Formula & Symmetry & Case & Theory & Film refractive index at 365 nm & k (film, λ = 365 nm) \\
\hline
Pb3 S1 Se2 & P-3m1 & gap: G0W0, wavelength: 365, period: 100, width: 30, height: 150 & r2SCAN+rVV10 with the gap of G0W0 from r2SCAN, with independent particles & 4.40 & 4.09 \\